Calculated properties

When monoclinic PtSrP₂ in P2/m, no. 10 is calculated with HSE06 (remark: without LO-TO splitting), the highest zone-center phonon frequency is 425 cm⁻¹.

We ran LDA on cubic Na₃TeF in Pm3̄m, no. 221 (+3.6% uniaxial strain along [111]) (remark: without LO-TO splitting) and found that its highest zone-center phonon frequency is 251 cm⁻¹.